| crystal | system | functional | remark | shortest N(adsorbate)-Y(surface) bond length [angstrom] | shortest donor-H-to-acceptor distance in N-H···O hydrogen bonds from the adsorbate [angstrom] | maximum adsorption-induced N–H bond length change [angstrom] |
|---|---|---|---|---|---|---|
| NH3 adsorbed on hydroxylated bixbyite Y2O3(111), with 3.1 bridging OH per nm² | coverage 0.52 per nm², intact | r2SCAN+rVV10 | a bond of the surface opens | 2.53 | 1.88 | 0.021 |